Simulation summary

Q: What does rev-vdW-DF2 give for the reaction Co(CH3CH(CH3)NCHCNCH(CH3)CH3)(iPr-dad)* → Co(iPr-dad)* + CH3CH(CH3)NCHCNCH(CH3)CH3* on Co/Si-terminated CoSi2(110) (iPr-dad: 1,4-diisopropyl-1,4-diazabutadiene) (remark: this method puts whole depositions too far uphill)?
A: The reaction energy for separately adsorbed reactants and products is -2.17 eV.

Q: What does r2SCAN+rVV10//rev-vdW-DF2 give for dissociation of adsorbed SiHCl₃ into SiHCl₂* and Cl* on Si-terminated MoSi₂(112) (tetragonal phase) bearing 4.0 N(CH₃)₂ per nm² (periodic surface cell of 1.24 square nanometres) (remark: not checked against measurements)?
A: The reaction energy for separately adsorbed reactants and products is -0.51 eV.

Q: What does r2SCAN+rVV10//rev-vdW-DF2 give for the reaction NiCp(NO)* → Ni(Cp)* + NO* on Al-terminated Ni2Al3(10-11) (remark: this method puts whole depositions too far uphill)?
A: The reaction energy for separately adsorbed reactants and products is -2.59 eV.

Task: estimate the HSE06-D3(BJ)//r2SCAN+rVV10 result for the etch step (*Si)(*SiF)SiF2 + F2(g) → (*Si)SiF3 + *SiF2 (F2 breaking the Si-Si chain bond; once the site has reacted with 1 F2) on F-covered Si(110) with one adatom bound to each topmost Si (lateral cell size: 1.25 nm²) (remark: not checked against measurements; a ligand bridges two atoms, which the equation doesn't show; the molecule's second half may instead land elsewhere or escape).
Answer: energy change on forming the product from the separated reactants -6.92 eV

Task: estimate the optB88-vdW//rev-vdW-DF2 result for the reaction BH3* → BH2* + H* on Rh(100) (remark: not checked against measurements).
Answer: reaction energy for separately adsorbed reactants and products -0.40 eV

Q: What does PBE0-D3(BJ) on r2SCAN+rVV10 geometries give for the reaction Si-C + HBr → Si-Br + H-C of one molecule with one Si-C bond in hydrogen-free silicon oxycarbide glass with 9 atomic percent carbon (simulated as Si₄₂C₁₀O₆₄) (3 typical bonds, averaged) (remark: the same calculation in r2SCAN+rVV10 missed its lab check on reaction energies; the glass is a bond-switching model)?
A: The Δ_rE relative to the infinitely separated molecule and glass, negative if exoergic is 1.12 eV.

Task: estimate the RPBE//rev-vdW-DF2 result for the CCCHC(C)O* → CCCHCC* + O* step on a θ-CuAl₂(101) slab with mixed Al/Cu termination (remark: not checked against measurements).
Answer: reaction energy for separately adsorbed reactants and products -0.38 eV

Q: What does rev-vdW-DF2//r2SCAN+rVV10 give for the etch step (*Si)GeCl3 + H(g) → *Si• + GeHCl3(g) (H• breaking the last Ge-Si back bond, from the Ge side; once the site has reacted with 2 Cl2) on Cl-terminated Si₀.₅Ge₀.₅(100)-(2×1) with one Cl per dimer atom (at a site with one Ge that starts bonded to Cl at 2.18, Cl at 2.18, Cl at 2.20, Cl at 2.77 and Si at 2.53 Å, whose 2.53 Å bond breaks, 1.22 nm² cell) (remark: not checked against measurements; includes the strain of a crowded layer; may include the relief of strain in an etched pit; one random arrangement of the alloy; other bonds change too)?
A: The reaction energy from separated reactants to separated products is -3.47 eV.

Q: What does HSE06-D3(BJ)//r2SCAN+rVV10 give for the etch step (*N)2(*NH)Si(NH2) + HF(g) → (*N)(*NH)SiF(NH2) + *NH (HF breaking the Si-N back bond (to *N)) on β-Si3N4(0001) with 6.0 NH2 and 6.0 NH per nm² (1.50 nm² cell) (remark: not checked against measurements)?
A: The energy of the product relative to the separated reactants is 0.14 eV and the reaction energy relative to the separated reactants, at the most favorable site found is -0.21 eV.

Q: What does HSE06-D3(BJ)//r2SCAN+rVV10 give for the reaction WF5* → WF4* + F* (further dissociation; following WF6 → WF5* + F*; the grafted W is bonded to one Ge of the surface) on clean Ge(100)-p(2×2) with buckled dimers (1.28 nm² simulation cell) (remark: not checked against measurements)?
A: The energy change of the reaction is 0.34 eV and the reaction energy for forming the product at the most favorable site found is 0.26 eV.

Q: What does r2SCAN+rVV10 give for the reaction La-O + H2 → La-H + H-O of one molecule with one La-O bond in glassy La₂O₃ (3 typical bonds, averaged) (remark: this method missed its lab check on reaction energies; a learned potential made the glass; the search is unsure in glasses with a metal; many such bonds gave no path; at some sites the attacked bond doesn't fully break; the product is barely a minimum; at some sites it includes a lasting rearrangement of the glass)?
A: The Δ_rE relative to the infinitely separated molecule and glass, negative if exoergic is 0.60 eV.

Task: estimate the rev-vdW-DF2 result for the reaction CH3CHCH3* → CH3CCH3* + H* on Al/Cu-terminated η2-CuAl(001) (axes b < c < a) (remark: not checked against measurements).
Answer: reaction energy for separately adsorbed reactants and products 0.67 eV

Q: What does rev-vdW-DF2//r2SCAN+rVV10 give for the ligand transfer F* + Si(CH3)4 → CH3* + SiF(CH3)3, which hands CH3 to a top Ga atom (originally bonded to 5 F) on amorphous GaF3 (1.39 nm² cell) (remark: not checked against measurements; one site of one small amorphous model; the product has a lower form)?
A: The reaction energy from the separated reactants to the separated products is 0.17 eV and the ΔE_des of the gaseous product is 1.08 eV.

Q: What does r2SCAN+rVV10//rev-vdW-DF2 give for the elementary step SiH₂I₂* → SiH₂I* + I* on C54-phase TiSi₂(111) (Si termination) with I pre-adsorbed at 5.9 per nm² (periodic surface cell of 1.36 square nanometres) (remark: not checked against measurements; the surface itself rearranges; the layer has a lower arrangement that the search missed)?
A: The reaction energy for separately adsorbed reactants and products is 0.16 eV.

Task: estimate the rev-vdW-DF2 result for the surface dissociation step RuHCl₃* + * → RuCl₃* + H* on Al/Ru-terminated RuAl(110) (remark: this method puts whole depositions too far uphill).
Answer: reaction energy for separately adsorbed reactants and products 0.13 eV

Q: What does r2SCAN+rVV10 give for the reaction Si-Si + HBr → Si-Br + H-Si of one molecule with one Si-Si bond in a-SiO_x with x = 1.75 (simulation cell: Si₄₀O₇₀) (lowest value found among bonds of this type) (remark: this method missed its lab check on reaction energies; the glass is a bond-switching model)?
A: The Δ_rE relative to the infinitely separated molecule and glass, negative if exoergic is -0.91 eV.

Task: estimate the r2SCAN+rVV10//rev-vdW-DF2 result for the reaction IrF4* → IrF3* + F* on Ir(100) (remark: this method puts whole depositions too far uphill).
Answer: reaction energy for separately adsorbed reactants and products -0.73 eV

Q: What does RPBE//rev-vdW-DF2 give for the bond-breaking step N₂O* → N₂* + oxygen adatom on ruthenium (0001) with a preadsorbed CO density of 9.8 nm⁻² (periodic surface cell of 1.02 square nanometres) (remark: not checked against measurements)?
A: The reaction energy for separately adsorbed reactants and products is -2.28 eV.

Q: What does rev-vdW-DF2 on r2SCAN+rVV10 geometries give for the reaction P-O + H2S → P-SH + H-O of one molecule with one P-O bond in borophosphosilicate glass with a 3:2:14 molar ratio of boron to phosphorus to silicon (model composition Si₂₈B₆P₄O₇₅) (lowest value found among bonds of this type) (remark: the same calculation in r2SCAN+rVV10 missed its lab check on reaction energies; the glass is a bond-switching model)?
A: The Δ_rE relative to the infinitely separated molecule and glass, negative if exoergic is -0.05 eV.

Q: What does r2SCAN+rVV10 give for the reaction O-H* + Ni(iPr-amd)2 → O-Ni(iPr-amd)* + HiPr-amd (first ligand exchange; iPr-amd = N,N'-diisopropylacetamidinato) on OH-terminated α-cristobalite SiO₂(101), 4.9 single SiOH/nm² (1.63 nm² simulation cell) (remark: not checked against measurements; the path was followed in a higher electronic state)?
A: The energy change from separated reactants to products still adsorbed on the surface is -1.70 eV and the energy of desorption of the gaseous product is 1.28 eV.

Q: What does r2SCAN+rVV10//rev-vdW-DF2 give for N2H4(ads) → 2 NH2(ads) on Mo(321) with 6.3 preadsorbed Br atoms per nm² (1.11 nm² cell) (remark: not checked against measurements)?
A: The reaction energy for separately adsorbed reactants and products is -2.96 eV.

Task: estimate the optB88-vdW//rev-vdW-DF2 result for cyclo[C(CH)CHCHCHCH]* → cyclo[C(C)CHCHCHCH]* + H* on the Si-terminated HfSi(210) surface (b < c < a setting) (remark: not checked against measurements).
Answer: reaction energy for separately adsorbed reactants and products 0.23 eV

Q: What does rev-vdW-DF2 on r2SCAN+rVV10 geometries give for the reaction Zn-O + HBr → Zn-Br + H-O of one molecule with one Zn-O bond in glassy InGaZnO₄ (single representative site, bond length 1.98 Å, nearest neighbors 4 O for the attacked Zn and 3 Zn and 1 In for the leaving O, whose other bonds lie at 86°, 109° and 114° to the breaking bond) (remark: the same calculation in r2SCAN+rVV10 missed its lab check on reaction energies; a learned potential made the glass; other bonds change too; the search is unsure in glasses with a metal; the molecule falls apart with no barrier; the attacked bond doesn't fully break; includes a lasting rearrangement of the glass)?
A: The Δ_rE relative to the infinitely separated molecule and glass, negative if exoergic is 1.46 eV.

Task: estimate the r2SCAN+rVV10//rev-vdW-DF2 result for the reaction ZrCpCl3* → Zr(cyclo[CCHCHCHCH])Cl3* + H* on Al-terminated D023-ZrAl3(110) (remark: this method puts whole depositions too far uphill).
Answer: reaction energy for separately adsorbed reactants and products -0.29 eV

Q: What does rev-vdW-DF2 give for the reaction Al(C₂H₅)* → Al* + C₂H₅* on Al-terminated NiAl(100) (remark: this method puts whole depositions too far uphill)?
A: The reaction energy for separately adsorbed reactants and products is -0.29 eV.

Q: What does RPBE//r2SCAN+rVV10 give for the ligand transfer O* + NbCl5 → O-NbCl4* + Cl*, which hands Cl to a top Al atom (originally bonded to 3 O) on amorphous Al₂O₃ at zero adsorbate coverage (in-plane supercell area: 1.11 nm2) (remark: not checked against measurements; a halogen has also taken the site of a surface O; one patch of a glass that a learned potential made)?
A: The reaction energy relative to the separated reactants, at the most favorable site found is -1.39 eV.

Q: What does PBE0-D3(BJ) on r2SCAN+rVV10 geometries give for the reaction La-O + HF → La-F + H-O of one molecule with one La-O bond in glassy La₂Hf₂O₇ (at one representative 2.4 Å La–O bond, attacked La coordinated by 7 O, leaving O by 1 Hf and 2 La at 100° and 106° to that bond) (remark: the same calculation in r2SCAN+rVV10 missed its lab check on reaction energies; a learned potential made the glass; other bonds change too; the search is unsure in glasses with a metal; the molecule falls apart with no barrier; the attacked bond doesn't fully break)?
A: The Δ_rE relative to the infinitely separated molecule and glass, negative if exoergic is -1.23 eV.

Q: What does r2SCAN+rVV10 give for the reaction Te (adatom) + As (top layer) → Te (top layer) + As (adatom) (an adatom's exchange into the top layer) on clean (110)-oriented GaAs surface (1.35 nm² simulation cell) (remark: not checked against measurements)?
A: The energy change of the reaction is 0.27 eV.

Task: estimate the rev-vdW-DF2 on r2SCAN+rVV10 geometries result for the reaction Se-Se + CH3OH → Se-OCH3 + H-Se of one molecule with one Se-Se bond in amorphous GeSe2 (at one 2.36 Å bond picked for a low transition state, with the attacked Se bonded to 1 Ge and 1 Se, and the leaving Se to 1 Se and 1 Ge at an angle of 101° to the bond) (remark: the same calculation in r2SCAN+rVV10 missed its lab check on reaction energies; a learned potential made the glass).
Answer: Δ_rE relative to the infinitely separated molecule and glass, negative if exoergic 0.92 eV

Task: estimate the r2SCAN+rVV10 result for the reaction Si-O + NH3 → Si-NH2 + H-O of one molecule with one Si-O bond in glassy HfSiO₄ (one 1.59 Å bond screened for low product energy, nearest neighbours 4 O for the attacked Si and 1 Si plus 1 Hf for the leaving O, whose bond angle is 103°) (remark: this method missed its lab check on reaction energies; a learned potential made the glass; other bonds change too; the search is unsure in glasses with a metal).
Answer: Δ_rE relative to the infinitely separated molecule and glass, negative if exoergic -0.66 eV

Q: What does r2SCAN+rVV10 give for the reaction Si-O + NH3 → Si-NH2 + H-O of one molecule with one Si-O bond in borosilicate glass with four B to 15 Si (modelled as Si30B8O72) (lowest found in a search over such bonds) (remark: this method missed its lab check on reaction energies; the glass is a bond-switching model)?
A: The Δ_rE relative to the infinitely separated molecule and glass, negative if exoergic is -0.35 eV.

Q: What does r2SCAN+rVV10//rev-vdW-DF2 give for the reaction cyclo[CCCCHCHCH]* → CCHCHCHCC* on Si-terminated tetragonal WSi2(112) precovered with 14.5 Si per nm² (periodic surface cell of 1.24 square nanometres) (remark: not checked against measurements; the surface itself rearranges; the layer rearranges into a lower form than its reference; the layer rearranges into a higher form than its reference, and a lower one may exist; the search may have missed a lower arrangement of the layer)?
A: The reaction energy for separately adsorbed reactants and products is 1.41 eV.